1. amorphous SiO₂ surface model (OH coverage = 4.1 nm⁻²), loss peak (mostly the O-H stretch of OH bonded to Si) in the infrared difference spectrum (after less before, reacting groups only, field normal to the surface, 20 cm-1 line width) of the step O-H* + Hf(NEtMe)4 → O-Hf(NEtMe)3* + HNEtMe, computational cell 1.5 nm² in area: r2SCAN+rVV10 (remark: such values missed their lab check in r2SCAN+rVV10; one small patch, and a learned potential made the glass; the product may have lower forms) harmonic frequency 3861 cm-1
2. Si(001)-(2×1):H surface (termination intact outside the sites involved), band of the twist of SiH2 bonded to two Si (mixed with the rock of SiH3 bonded to Si; wag of SiH2 bonded to two Si; one mode per cell) at the reacting site after the step Si2H6(g) → Si2H5* + H* (at the two atoms of one dimer (bare Si and bare Si)), computational cell 2.4 nm² in area: r2SCAN+rVV10 (remark: the product may have lower forms) harmonic frequency 670 cm-1, harmonic band position after H → D exchange 496 cm-1